Computed values

According to PBEsol + SOC, Hf2AlN MAX phase has an energy below which phonons contribute half of the electrical resistivity at 77 K of 17 meV.

At the r2SCAN meta-GGA level, Cu1 In3 P2 S2 (P-4m2, #115) (at 600 kelvin) shows a phonon frequency below which 50% of the heat is carried of 35 1/cm and a phonon frequency below which 90% of the heat is carried of 83 1/cm.

At the r²SCAN + SOC level, conduction electrons in K1 O12 P3 Sn2 (R-3, #148) shows a maximum power factor divided by relaxation time at room temperature of 3.0 ×10¹⁰ W/(m K² s), a maximum power factor divided by relaxation time at 600 K of 8.3 ×10¹⁰ W/(m K² s) and a maximum power factor divided by relaxation time at 900 K of 15 ×10¹⁰ W/(m K² s).

According to r2SCAN meta-GGA, lanthanum magnesium hydride (LaMg2H7) (P41212, #92) has a refractive index for light polarized perpendicular to the c axis of 2.329 and a refractive index n_c (E ∥ c) of 2.362.

At the r²SCAN + SOC level, conduction electrons in calcium ruthenium hydride (Ca2RuH6) (Fm-3m, #225) shows a thermopower at 900 K for a doping level of 1e+18 cm⁻³ of -688 μV/K, a thermopower at 900 K for a doping level of 1e+19 cm⁻³ of -490 μV/K, a thermopower at 900 K for a doping level of 1e+20 cm⁻³ of -295 μV/K and a thermopower at 900 K for a doping level of 1e+21 cm⁻³ of -122 μV/K.

According to r²SCAN + SOC, indium fluoride (In2F3) (C2/m, #12) has an undoped thermopower at 600 K with ∇T along the direction of best electrical conduction of 45 μV/K, an undoped thermopower at 900 K with ∇T along the direction of best electrical conduction of 2 μV/K, a Seebeck coefficient S of the undoped material at 600 K along the axis of second-highest conductivity of -318 μV/K, a Seebeck coefficient S of the undoped material at 900 K along the axis of second-highest conductivity of -201 μV/K, a thermoelectric power of the undoped crystal along its least conducting principal axis at 600 K of -781 μV/K and a thermoelectric power of the undoped crystal along its least conducting principal axis at 900 K of -547 μV/K.

According to r2SCAN meta-GGA, ordered In0.25Ga0.75N (P3m1, #156) has a volume per atom of 12.4 Å3/atom.

According to r²SCAN+rVV10, B2H6 (P21/c) has an average on-site harmonic force constant for boron of 502 N/m and an average on-site harmonic force constant for hydrogen of 156 N/m.

According to r2SCAN meta-GGA, bismuth molybdenum oxide (Bi10Mo3O24) (C2, #5) (remark: signs depend on the cell's orientation) has an ionic contribution to the Pockels coefficient r22 of 1.90 pm/V, an ionic contribution to the Pockels coefficient r43 of -0.89 pm/V, an ionic contribution to the Pockels coefficient r12 of 0.99 pm/V, an ionic contribution to the Pockels coefficient r63 of -0.96 pm/V, an ionic contribution to the Pockels coefficient r61 of 0.64 pm/V and an ionic contribution to the Pockels coefficient r52 of -0.54 pm/V.

According to r2SCAN meta-GGA, Ba5 F2 Hf1 N4 (Amm2, #38) (remark: signs depend on the cell's orientation) has an EO coefficient r42 of 12.4 pm/V, an EO coefficient r23 of 10.4 pm/V, an EO coefficient r51 of -6.75 pm/V, an EO coefficient r33 of -4.25 pm/V and an EO coefficient r13 of -3.97 pm/V.

At the r²SCAN+rVV10 level, In2Se5 (C2/m) shows a formation energy of -0.43 eV/atom.

According to r²SCAN + SOC, conduction electrons in Ag2 S1 Sn1 Te2 (Cmc21, #36) (remark: The undoped crystal's own electrons and holes change the coefficient by 10 μV/K or more up to 10¹⁸ per cm³ at 300 K, up to 10¹⁹ at 600 K and up to 10¹⁹ at 900 K, and the second set's often at heavier doping and lower temperature too. Those values hang on the gap, and on giving electrons and holes the same relaxation time. r2SCAN usually makes a gap too narrow. HSE06 gives these bands a gap of 0.52 eV) has a maximum power factor divided by relaxation time at room temperature with a Seebeck coefficient magnitude of at least 100 μV/K of 1.0 ×10¹⁰ W/(m K² s) and a maximum power factor divided by relaxation time at 600 K with a Seebeck coefficient magnitude of at least 100 μV/K of 13 ×10¹⁰ W/(m K² s).